{"formula": "reaction Ru(Me-amd)2(CO)2(g) + 1/8 chd(g) → Ru(s) + 2 CH3NC(CH3)NCH2(g) + 2 CO(g) + 3/4 CH4(g)", "case": "Me-amd: N,N'-dimethylacetamidinate, chd: 1,3-cyclohexadiene", "xc": "RPBE//rev-vdW-DF2", "remark": "this method missed its lab check, putting depositions too far uphill", "reaction energy from total electronic energies [eV]": 2.85, "Gibbs free energy change at 200 °C for gaseous reactants and products each at 1 bar [eV]": -0.06, "Gibbs free energy change at 300 °C for gaseous reactants and products each at 1 bar [eV]": -0.60, "Gibbs free energy change at 400 °C for gaseous reactants and products each at 1 bar [eV]": -1.13}
{"formula": "reaction MoF₅(gas) + 5/4 CH₃OH(gas) ⟶ Mo(solid) + 5/4 CO(gas) + 5 HF(gas)", "xc": "rev-vdW-DF2", "remark": "this method missed its lab check, putting depositions too far uphill", "reaction energy from total electronic energies [eV]": 2.59, "Gibbs free energy change at 200 °C for gaseous reactants and products each at 1 bar [eV]": -0.07, "Gibbs free energy change at 300 °C for gaseous reactants and products each at 1 bar [eV]": -0.58, "Gibbs free energy change at 400 °C for gaseous reactants and products each at 1 bar [eV]": -1.08}
{"formula": "reaction 3 Ir(Me-amd)(CO)2(g) + 5/3 Si3H8(g) → Ir3Si5(s) + 3 CH3CHNCH3(g) + 3 HCN(g) + 6 CO(g) + 49/6 H2(g)", "case": "Me-amd: N,N'-dimethylacetamidinate", "xc": "rev-vdW-DF2", "remark": "this method missed its lab check, putting depositions too far uphill", "reaction energy from total electronic energies [eV]": 3.18, "Gibbs free energy change at 200 °C for gaseous reactants and products each at 1 bar [eV]": -7.31, "Gibbs free energy change at 300 °C for gaseous reactants and products each at 1 bar [eV]": -9.21, "Gibbs free energy change at 400 °C for gaseous reactants and products each at 1 bar [eV]": -11.10}
{"formula": "reaction Sc(MeCp)3(g) + 9/4 [AlH(CH3)2]2(g) → Al3Sc(s) + 3/2 Al(CH3)3(g) + 3 cyclo[C(CH2)CHCHCHCH](g) + 3/2 H2(g) + 9/2 CH4(g)", "xc": "RPBE//rev-vdW-DF2", "remark": "this method missed its lab check, putting depositions too far uphill", "reaction energy from total electronic energies [eV]": 2.37, "Gibbs free energy change at 200 °C for gaseous reactants and products each at 1 bar [eV]": -2.32, "Gibbs free energy change at 300 °C for gaseous reactants and products each at 1 bar [eV]": -3.24, "Gibbs free energy change at 400 °C for gaseous reactants and products each at 1 bar [eV]": -4.14}
{"formula": "the reaction Ir(acac)(CO)2(g) + 3 O3(g) → Ir(s) + 7 CO(g) + 7/2 H2(g) + 3 O2(g)", "case": "acac: acetylacetonate", "xc": "rev-vdW-DF2", "remark": "this method missed its lab check, putting depositions too far uphill", "reaction energy from total electronic energies [eV]": -1.69, "Gibbs free energy change at 200 °C for gaseous reactants and products each at 1 bar [eV]": -9.27, "Gibbs free energy change at 300 °C for gaseous reactants and products each at 1 bar [eV]": -10.63, "Gibbs free energy change at 400 °C for gaseous reactants and products each at 1 bar [eV]": -11.98}
{"formula": "reaction RhH(CO)4(g) + 9/4 O2(g) → Rh(s) + 4 CO2(g) + 1/2 H2O(g)", "xc": "rev-vdW-DF2", "remark": "this method missed its lab check, putting depositions too far uphill", "reaction energy from total electronic energies [eV]": -11.70, "Gibbs free energy change at 200 °C for gaseous reactants and products each at 1 bar [eV]": -11.83, "Gibbs free energy change at 300 °C for gaseous reactants and products each at 1 bar [eV]": -11.89, "Gibbs free energy change at 400 °C for gaseous reactants and products each at 1 bar [eV]": -11.95}
{"formula": "the reaction NbBr5(g) + 13/8 Si2H6(g) → NbSi2(s) + 5/4 SiBr4(g) + 39/8 H2(g)", "xc": "r²SCAN+rVV10//rev-vdW-DF2", "remark": "this method missed its lab check, putting depositions too far uphill", "reaction energy from total electronic energies [eV]": -2.26, "Gibbs free energy change at 200 °C for gaseous reactants and products each at 1 bar [eV]": -3.97, "Gibbs free energy change at 300 °C for gaseous reactants and products each at 1 bar [eV]": -4.29, "Gibbs free energy change at 400 °C for gaseous reactants and products each at 1 bar [eV]": -4.61}
{"formula": "reaction TiSi(s) + SiH4(g) → TiSi2(s) + 2 H2(g)", "xc": "RPBE//rev-vdW-DF2", "remark": "not checked against measurements", "reaction energy from total electronic energies [eV]": -0.08, "Gibbs free energy change at 200 °C for gaseous reactants and products each at 1 bar [eV]": -0.61, "Gibbs free energy change at 300 °C for gaseous reactants and products each at 1 bar [eV]": -0.71, "Gibbs free energy change at 400 °C for gaseous reactants and products each at 1 bar [eV]": -0.82}
{"formula": "the reaction MoF6(g) + 7/2 SiH3N(CH3)2(g) → MoSi2(s) + 3/2 SiF4(g) + 7/2 HN(CH3)2(g) + 7/2 H2(g)", "xc": "r²SCAN+rVV10//rev-vdW-DF2", "remark": "this method missed its lab check, putting depositions too far uphill", "reaction energy from total electronic energies [eV]": -7.70, "Gibbs free energy change at 200 °C for gaseous reactants and products each at 1 bar [eV]": -9.60, "Gibbs free energy change at 300 °C for gaseous reactants and products each at 1 bar [eV]": -10.02, "Gibbs free energy change at 400 °C for gaseous reactants and products each at 1 bar [eV]": -10.44}
{"formula": "reaction IrCl(CO)3(g) + SiHCl3(g) + 3/2 H2(g) → IrSi(s) + 3 CO(g) + 4 HCl(g)", "xc": "r²SCAN+rVV10//rev-vdW-DF2", "remark": "this method missed its lab check, putting depositions too far uphill", "reaction energy from total electronic energies [eV]": 2.94, "Gibbs free energy change at 200 °C for gaseous reactants and products each at 1 bar [eV]": 0.48, "Gibbs free energy change at 300 °C for gaseous reactants and products each at 1 bar [eV]": 0.00, "Gibbs free energy change at 400 °C for gaseous reactants and products each at 1 bar [eV]": -0.47}